DFT results

AlN(0001) surface with 75% of the surface Al sites terminated by NH2 and 25% by NH3, band of the symmetric N-H stretch of weakly hydrogen-bonded NH2 bonded to Al (6 modes per cell), 1.0 nm² supercell
functional: r²SCAN+rVV10
remark: the slab has an unscreened polarization field
intensity-weighted harmonic frequency ΣI_iω_i/ΣI_i: 3482 cm-1
harmonic vibrational frequency upon H-to-D isotopic substitution: 2517 cm-1

Ti2AlN (P6_3/mmc), silicon diffusing by the vacancy mechanism, substituting for Al, as a complex with a vacant Al site
functional: PBEsol on r²SCAN geometries
remark: the same calculation in r2SCAN missed its lab check; diffusion in real samples may be far faster
activation energy of diffusion with equilibrium vacancies, referenced to bulk Al: 3.83 eV